Simulation summary

[r2SCAN] Heusler Fe2SnTi (331) surface in Fm-3m: surface energy per unit area = 1.8 J/m^2